First-principles data

Formula	Space group	Case	Method	Remark	Result
polar orthorhombic (Pca21) Hf<sub>0.5</sub>Zr<sub>0.5</sub>O<sub>2</sub> with Al on 6.25% of the cation sites and compensating vacancies on 1.56% of the O sites	-	epitaxial constraint: polar phase (001), biaxial strain -3%, orientation of lowest energy for this phase, 1 SQS, Hf<sub>15</sub>Zr<sub>15</sub>Al<sub>2</sub>O<sub>63</sub>	r2SCAN+rVV10	not checked against measurements	shortest edge length of the pseudo-cubic unit cell 4.868 Å; intermediate edge length of the pseudocubic cell 5.083 Å; longest edge of the pseudocubic cell 5.296 Å
zinc blende gallium arsenide	F-43m	Ga on the As site (Ga<sub>As</sub>), charge -1, spin 1/2, about C3v symmetry, nucleus: As with 4 Ga at 2.45 Å, 7.96 Å from the atom with the most spin, mean of 3 alike	r2SCAN on HSE06 geometries	-	∫(ρ↑ − ρ↓) dV over the atom's Voronoi cell 0.009 electrons
unsupported 5-cation-layer (111) slab cleaved from ferroelectric o-Hf<sub>0.5</sub>Zr<sub>0.5</sub>O<sub>2</sub> (Pca21)	-	alternating hafnium and zirconium planes, polar along c, oxygen atoms added in peroxide form, 1 for every 45 Å² of each face	one-shot HSE06 on r2SCAN+rVV10 orbitals and geometries	not checked against measurements; includes the effect of the field from its faces' net charge	surface excess energy per unit area relative to the parent crystal and gaseous O<sub>2</sub> at 0 K, averaged over both sides 1.413 J/m^2; energy with respect to the bulk monoclinic (P21/c) phase and isolated O<sub>2</sub> at 0 K 466.5 meV per cation; E<sub>ads</sub> per O bound as peroxide (vs. bare film + O<sub>2</sub>, negative if favorable) 0.334 eV
Y adatom on free-standing 1H-WS<sub>2</sub> monolayer with a WS_3 vacancy cut from the upper face, one W removed with three of its S neighbours	-	at the transition state for crossing the sheet	r2SCAN+rVV10	-	out-of-plane position relative to the sheet center plane -0.76 Å; Bader charge of Y 1.74 e; μ_Y (Hirshfeld) 0.12 μ_B; spin moment of the whole cell (N↑ − N↓) 1 μ_B; nearest-neighbour Y–S distance 2.53 Å; nearest-neighbour Y–W distance 3.15 Å